Calculated properties

Crystal & Space group & Case & Theory & Remark & Result \\
\hline
Zr$_2$Si & I4/mcm & substitutional In on the Zr site, 1 in every 16 substituted & HSE06 & - & density of states within about 0.4 eV of the Fermi energy 0.446 states/eV per atom \\
BaV$_3$O$_8$ & R$\bar{3}$ & substitutional N on the O site (3-fold site), 1 in every 24 substituted & GGA-PBEsol & - & cell length a 5.008 Å; unit-cell edge length c 21.60 Å; avg. dopant–NN distance (2 neighbors) 1.752 Å; lattice volume change on a per-atom basis 0.559 % \\
Ta8Pt & I4/mmm & neutral H interstitial, 27-atom cell & rev-vdW-DF2 & - & density of states within about 0.4 eV of the Fermi energy 0.765 states/eV per atom \\
SnTeS$_4$ & C2/m & two-dimensional crystal, thickness of 5 layers & rVV10 & - & valence band maximum below the vacuum level 6.1 eV \\
ZrIr$_2$ & I4$_1$/amd & substitutional Nb on the Zr site, 1 in every 8 substituted & HSE06 & - & density of states within about 0.4 eV of the Fermi energy 0.403 states/eV per atom \\
TiMnO$_4$ & P2$_1$/c & substitutional P on the O site (next to 1 Mn and 2 Ti), 1 in every 24 substituted & DD-RSH-CAM & - & computed widest DOS gap near the Fermi level E$_F$ 3.071 eV; computed energy of the lowest unoccupied state relative to the highest occupied state 3.071 eV; total spin magnetic moment of the cell 1 μB; largest atomic spin magnetic moment 3.598 μB \\
La2NiCu3Si4 & P-4m2 & Pt substituting for Cu (site 1 of 3), 1 in 9 & optB88-vdW & - & density of states within about 0.4 eV of the Fermi energy 0.364 states/eV per atom \\
Sr$_5$MgIn$_4$(110) surface & P4/mmm & 11.4 Å thick film & r²SCAN & doubtful & density of states within about 0.2 eV of the Fermi energy 0.622 states/eV per atom \\
AlGa2Se3 & P-1 & - & rVV10 & doubtful: it relaxed to a cell whose proportions differ from the given one's by over 8% & conduction-band effective mass 0.10 m_0 \\
WCo$_3$Al$_2$ & P4/mmm & - & optB88-vdW & - & density of states within about 0.2 eV of the Fermi energy 0.466 states/eV per atom \\
ScBiTe & P4/nmm & - & r²SCAN & - & cell length a 4.311 Å; unit-cell edge length c 8.875 Å; calculated density 7.683 g/cm^3; average nearest-neighbor distance ⟨d$_{NN}$⟩ 3.012 Å; Te–neighbour distance averaged over the 5 closest atoms 3.122 Å \\
Ba$_3$LaO$_4$ & Pmn2$_1$ & - & HSE06 & - & density of states within about 0.4 eV of the Fermi energy 0.343 states/eV per atom \\
UNi2In & Fm-3m & (110) surface, 6.8 Å film & GGA-PBEsol & - & average nearest-neighbor distance ⟨d$_{NN}$⟩ 2.591 Å; geometric slab thickness excluding atomic radii 4.598 Å; shortest nearest-neighbor distance 2.478 Å \\
K6MnTe4 & P63mc & neutral Te vacancy (7-fold site), 44-atom cell & GGA-PBEsol & - & total spin magnetic moment of the cell 20 μB; largest atomic spin magnetic moment 4.270 μB \\
In$_2$Al$_2$PSb$_3$(010) surface & Cm & 4.4 Å thick film & BEEF-vdW & - & EA 3.8 eV \\
Bi2InSbTe6 & - & (010) film, about 10 Å thick (on the ordered crystal's own axes) & HSE06 & - & workfunction 4.3 eV \\